Relaxed structures from a DFT study of an adatom of S on free-standing monolayer InSe

They can include metastable forms and reference structures, such as a clean host or a free molecule. Learned potentials proposed many of the starting structures, and made any amorphous part.

A slab (In72SSe72, charge -1, net moment 1 μB), relaxed in rev-vdW-DF2:
145
Lattice="24.2958 0 0 -12.1479 21.0408 0 0 0 21" pbc="T T F"
Se 8.076 2.341 7.214
Se 12.128 2.342 7.203
Se 16.178 2.347 7.213
Se 6.053 5.849 7.244
Se 18.228 5.844 7.228
Se 10.099 5.856 7.21
Se 14.157 5.857 7.203
Se 8.082 9.361 7.243
Se 12.131 9.366 7.212
Se 16.207 9.351 7.203
Se -6.053 12.844 7.229
Se -2.001 12.84 7.245
Se 14.192 12.852 7.202
Se -4.028 16.349 7.228
Se -8.083 16.354 7.238
Se -6.06 19.854 7.203
Se -2.021 19.858 7.202
Se 2.026 19.863 7.225
Se -0.02 2.307 7.347
Se 4.023 2.345 7.256
Se -2.026 5.802 7.304
Se 2.012 5.817 7.297
Se -4.031 9.325 7.255
Se 0.01 9.328 7.27
Se 4.049 9.347 7.272
Se 2.046 12.855 7.267
Se 6.088 12.877 7.293
Se 10.102 12.873 7.253
Se 0.028 16.357 7.252
Se 4.083 16.382 7.299
Se 8.113 16.395 7.34
Se 12.155 16.368 7.299
Se -10.124 19.862 7.299
Se 20.238 2.277 7.429
Se 6.121 19.907 7.424
Se 10.099 19.885 7.433
In 12.14 0.003 8.491
In 16.148 0.036 8.547
In 6.063 3.508 8.527
In 10.105 3.514 8.493
In 14.147 3.519 8.495
In 18.163 3.528 8.549
In 8.084 7.018 8.521
In 12.129 7.023 8.493
In 16.188 7.016 8.493
In -2.015 10.507 8.546
In 10.113 10.525 8.524
In 14.177 10.513 8.488
In 18.229 10.504 8.516
In -8.083 14.009 8.514
In -4.03 14.013 8.522
In 0.013 14.02 8.543
In 12.167 13.99 8.513
In -6.051 17.526 8.515
In -2.009 17.531 8.515
In -8.057 21.039 8.515
In -4.041 21.037 8.489
In 2.016 3.487 8.605
In -0.007 6.999 8.578
In 4.04 7.007 8.561
In 20.239 6.994 8.561
In 2.026 10.516 8.558
In 6.072 10.526 8.558
In 4.054 14.035 8.574
In 8.107 14.041 8.598
In -10.087 17.513 8.567
In 2.035 17.545 8.556
In 6.079 17.537 8.644
In 10.152 17.516 8.638
In -12.117 21.021 8.644
In 22.27 3.496 8.652
In 8.118 21.026 8.812
In 8.126 0 11.297
In 12.105 0.011 11.299
In 16.046 0.058 11.34
In 6.063 3.511 11.336
In 10.096 3.521 11.301
In 14.118 3.535 11.304
In 18.092 3.606 11.342
In 8.082 7.02 11.331
In 12.119 7.028 11.301
In 16.162 7.042 11.3
In 10.111 10.524 11.333
In 14.182 10.496 11.296
In 18.23 10.502 11.325
In 12.209 13.921 11.311
In -8.065 13.991 11.325
In -4.024 14.009 11.33
In -6.026 17.52 11.326
In -2.006 17.532 11.324
In -7.974 21.037 11.313
In 1.993 3.461 11.42
In -0.009 7 11.387
In 4.036 7.002 11.371
In 20.23 7 11.373
In -2.014 10.508 11.354
In 2.026 10.516 11.367
In 6.074 10.532 11.368
In 0.012 14.019 11.352
In 4.052 14.036 11.382
In 8.117 14.072 11.413
In 10.237 17.402 11.45
In -10.034 17.482 11.373
In 2.025 17.549 11.368
In 6.066 17.57 11.448
In 22.233 3.489 11.456
In -11.977 20.998 11.456
In 20.105 0.082 11.644
Se 4.071 2.313 12.645
Se 8.095 2.332 12.6
Se 12.107 2.349 12.591
Se 16.105 2.387 12.643
Se 6.076 5.84 12.638
Se 10.111 5.85 12.604
Se 14.139 5.871 12.591
Se -4.048 9.35 12.635
Se 8.101 9.349 12.636
Se 12.147 9.356 12.598
Se 16.19 9.355 12.61
Se -6.043 12.833 12.617
Se -2.011 12.847 12.637
Se 10.151 12.85 12.641
Se 14.226 12.796 12.623
Se -8.012 16.313 12.637
Se -4.013 16.345 12.617
Se 0.001 16.359 12.633
Se -5.99 19.852 12.625
Se -2.031 19.87 12.61
Se 1.924 19.889 12.648
Se -0.034 2.281 12.742
Se 20.077 2.535 12.703
Se 2.017 5.823 12.671
Se -2.037 5.857 12.691
Se 18.152 5.92 12.651
Se 0.004 9.347 12.659
Se 4.051 9.348 12.653
Se 2.027 12.852 12.658
Se 6.085 12.871 12.667
Se 12.292 16.196 12.65
Se 4.03 16.363 12.685
Se 8.124 16.416 12.737
Se -9.901 19.828 12.655
Se 5.82 19.911 12.699
S 11.018 19.347 12.954
Se 9.255 20.391 13.798

A slab (In72SSe72, charge -2), relaxed in rev-vdW-DF2:
145
Lattice="24.2958 0 0 -12.1479 21.0408 0 0 0 21" pbc="T T F"
Se 4.009 2.338 7.048
Se 8.071 2.34 7.025
Se 12.133 2.342 7.013
Se 16.2 2.354 7.004
Se 6.056 5.847 7.047
Se 18.234 5.846 7.035
Se 10.103 5.851 7.022
Se 14.163 5.854 7.008
Se -4.032 9.352 7.047
Se 12.135 9.361 7.03
Se 16.21 9.351 7.014
Se -6.06 12.855 7.041
Se -2.002 12.859 7.05
Se 14.185 12.858 7.023
Se -8.092 16.35 7.036
Se -4.034 16.359 7.029
Se -10.132 19.838 7.035
Se -6.083 19.863 7.016
Se -2.04 19.87 7.016
Se 2.003 19.864 7.007
Se -0.04 2.33 7.081
Se 20.27 2.312 7.118
Se -2.018 5.837 7.08
Se 2.019 5.836 7.084
Se 0.018 9.358 7.062
Se 4.06 9.366 7.073
Se 8.089 9.361 7.057
Se 2.055 12.872 7.073
Se 6.107 12.897 7.106
Se 10.103 12.873 7.069
Se 0.024 16.367 7.05
Se 4.092 16.381 7.094
Se 6.08 19.875 7.108
Se 12.101 16.404 7.206
Se 8.184 16.437 7.25
Se 10.095 19.9 7.277
In 16.182 0.008 8.301
In 6.034 3.495 8.324
In 10.104 3.504 8.302
In 14.178 3.505 8.291
In 18.241 3.49 8.326
In -4.043 7.005 8.343
In 8.083 7.013 8.328
In 12.14 7.013 8.303
In 16.202 7.006 8.302
In -6.066 10.514 8.321
In -2.012 10.52 8.342
In 10.119 10.534 8.34
In 14.182 10.517 8.301
In -8.092 14.028 8.33
In -4.036 14.028 8.326
In 0.018 14.035 8.345
In 12.158 14.01 8.341
In -6.072 17.531 8.313
In -2.015 17.539 8.316
In 2.049 17.553 8.343
In -8.137 21.014 8.311
In -4.072 21.033 8.306
In -0.007 21.037 8.299
In 1.964 3.472 8.367
In 22.269 3.49 8.407
In -0.006 7.013 8.359
In 4.038 7.014 8.355
In 2.034 10.532 8.356
In 6.081 10.546 8.364
In 4.069 14.056 8.383
In 8.126 14.067 8.433
In -10.09 17.552 8.374
In 6.088 17.584 8.439
In 0.054 0.006 8.567
In 10.165 17.655 8.635
In 20.195 0.017 8.658
In 12.124 0 11.104
In 16.163 0.023 11.098
In 6.026 3.486 11.13
In 10.097 3.5 11.108
In 14.164 3.509 11.097
In 18.221 3.501 11.13
In 8.079 7.005 11.134
In 12.136 7.006 11.108
In 16.202 7.001 11.106
In -6.065 10.513 11.127
In -2.011 10.524 11.15
In 10.119 10.52 11.146
In 14.204 10.474 11.106
In 12.218 13.901 11.129
In -8.083 14.017 11.14
In -4.031 14.03 11.132
In -6.057 17.533 11.122
In -2.011 17.543 11.122
In -8.183 21.002 11.115
In -4.087 21.032 11.112
In 1.942 3.44 11.18
In -2.038 3.526 11.225
In 0.004 7.024 11.165
In 4.029 7.009 11.161
In 20.243 7.014 11.151
In 2.038 10.539 11.163
In 6.08 10.546 11.171
In 0.021 14.04 11.151
In 4.077 14.065 11.189
In 8.142 14.092 11.239
In -10.074 17.535 11.18
In 2.05 17.562 11.154
In 6.112 17.624 11.246
In 11.643 20.911 11.427
In 10.3 17.525 11.497
In 8.477 21.026 11.565
Se 4.026 2.306 12.421
Se 8.078 2.333 12.4
Se 12.128 2.345 12.385
Se 16.16 2.363 12.405
Se 2.018 5.832 12.44
Se 6.066 5.828 12.427
Se 10.115 5.837 12.404
Se 14.159 5.848 12.391
Se 18.199 5.863 12.418
Se 8.1 9.336 12.436
Se 12.159 9.335 12.401
Se 16.216 9.325 12.412
Se -4.044 9.367 12.429
Se 0.014 9.375 12.448
Se 4.057 9.358 12.448
Se -6.046 12.848 12.416
Se 14.245 12.762 12.437
Se -2.009 12.868 12.43
Se -8.031 16.338 12.441
Se -4.024 16.368 12.413
Se 0.009 16.382 12.423
Se -10.174 19.873 12.407
Se -6.097 19.868 12.4
Se -2.05 19.882 12.402
Se 1.977 19.902 12.417
Se 5.981 19.971 12.423
Se -0.048 2.353 12.546
Se 20.199 2.494 12.539
Se -2.024 5.907 12.467
Se 10.16 12.826 12.469
Se 2.038 12.876 12.453
Se 6.092 12.872 12.477
Se 12.362 16.132 12.494
Se 4.052 16.392 12.476
Se 8.107 16.399 12.573
S 10.934 19.124 13.418
Se 8.941 19.872 13.996
